First-principles data

HSE06@PBE predicts that Cd2SnSiN4 (Pc) (+3% shear strain between [010] and [001]) has a theoretical minimum direct band gap of 1.587 eV.